{"compound": "ThI2Cl2", "space_group": "I4122", "method": "GGA-PBE", "crystal density [g cm⁻³]": 4.00, "energy relative to the most stable decomposition products [meV/atom]": 12, "cohesion energy [eV atom⁻¹]": 4.07}
{"compound": "MnBa4O5", "space_group": "Pmmn, No. 59", "method": "r²SCAN", "crystal density [g cm⁻³]": 5.93, "energy relative to the most stable decomposition products [meV/atom]": 31, "cohesion energy [eV atom⁻¹]": 5.16}
{"compound": "Nb2HfGe2", "space_group": "P4/mbm, No. 127", "method": "r²SCAN", "crystal density [g cm⁻³]": 9.81, "energy relative to the most stable decomposition products [meV/atom]": 40, "cohesion energy [eV atom⁻¹]": 6.01, "DOS at EF [per eV per atom]": 0.23}
{"compound": "GdMg2", "space_group": "Fd-3m", "method": "GGA-PBE", "crystal density [g cm⁻³]": 4.29, "energy relative to the most stable decomposition products [meV/atom]": 1, "cohesion energy [eV atom⁻¹]": 2.32, "DOS at EF [per eV per atom]": 1.32}
{"compound": "MnLi3N2", "space_group": "Pn-3m, No. 224", "method": "r²SCAN", "crystal density [g cm⁻³]": 3.18, "energy relative to the most stable decomposition products [meV/atom]": 134, "cohesion energy [eV atom⁻¹]": 3.43, "DOS at EF [per eV per atom]": 0.16, "measured": "MnLi3N2 (cubic, CaF2-type superstructure): density 3.07 g/cm³ (X-ray diffraction)"}
{"compound": "Ni9Cu3Ga4", "space_group": "Pm-3m", "method": "r²SCAN", "crystal density [g cm⁻³]": 9.19, "energy relative to the most stable decomposition products [meV/atom]": 25, "cohesion energy [eV atom⁻¹]": 4.29, "DOS at EF [per eV per atom]": 0.64}
{"compound": "PdFeRbF6", "space_group": "P4_2/mmc, No. 131", "method": "r2SCAN+U", "crystal density [g cm⁻³]": 4.30, "energy relative to the most stable decomposition products [meV/atom]": 34}
{"compound": "vanadium(IV) oxide (VO2)", "space_group": "P2_1/c, No. 14", "method": "r2SCAN+U", "crystal density [g cm⁻³]": 4.16, "energy relative to the most stable decomposition products [meV/atom]": 15, "measured": "density 4.65 g/cm³"}
{"compound": "vanadium trifluoride (VF3)", "space_group": "Fd-3m, No. 227", "method": "r2SCAN+U+rVV10", "crystal density [g cm⁻³]": 2.60, "energy relative to the most stable decomposition products [meV/atom]": 38, "measured": "VF3 (R-3c): density 3.363 g/cm³ (292 K)"}
{"compound": "CoSr2O3F", "space_group": "Cmmm, No. 65", "method": "r²SCAN", "crystal density [g cm⁻³]": 5.32, "energy relative to the most stable decomposition products [meV/atom]": 54, "cohesion energy [eV atom⁻¹]": 5.18}
{"compound": "lithium magnesium orthosilicate (Li2MgSiO4)", "space_group": "Pmn2_1, No. 31", "method": "r²SCAN", "crystal density [g cm⁻³]": 2.68, "energy relative to the most stable decomposition products [meV/atom]": -21, "cohesion energy [eV atom⁻¹]": 5.43}
{"compound": "NbBS", "space_group": "P-6m2, No. 187", "method": "r2SCAN+rVV10", "crystal density [g cm⁻³]": 5.08, "cohesion energy [eV atom⁻¹]": 6.45, "DOS at EF [per eV per atom]": 0.10}
{"compound": "MoLuO4Cl", "space_group": "P-1, No. 2", "method": "r²SCAN", "crystal density [g cm⁻³]": 5.25, "energy relative to the most stable decomposition products [meV/atom]": -19, "cohesion energy [eV atom⁻¹]": 5.93}
{"compound": "CrFe3Zn2O8", "space_group": "R-3m, No. 166", "method": "r2SCAN+U", "crystal density [g cm⁻³]": 5.33, "energy relative to the most stable decomposition products [meV/atom]": 0}
{"compound": "In2ZnBr4", "space_group": "P4_2/mcm, No. 132", "method": "r2SCAN+rVV10", "crystal density [g cm⁻³]": 4.71, "energy relative to the most stable decomposition products [meV/atom]": 38, "cohesion energy [eV atom⁻¹]": 2.66}
{"compound": "CoLuSi", "space_group": "Pnma, No. 62", "method": "r²SCAN", "crystal density [g cm⁻³]": 9.24, "energy relative to the most stable decomposition products [meV/atom]": -26, "cohesion energy [eV atom⁻¹]": 5.29, "DOS at EF [per eV per atom]": 0.58}